First-principles data

- NiPtFeMn (Pmmm, No. 47): DFT-PBEsol mean density of states in a window of roughly ±0.4 eV centred on E_F 0.903 states/eV per atom, maximum site-projected spin moment 3.013 μB
- Sn2CGe (Pmn21): DFT-PBEsol ρ 6.259 g/cm^3, mean nearest-neighbour distance 2.298 Å, lattice parameter along the a axis 3.881 Å, lattice constant b 7.996 Å, lattice parameter c 5.506 Å, avg. 1NN shell distance (Sn site) 2.242 Å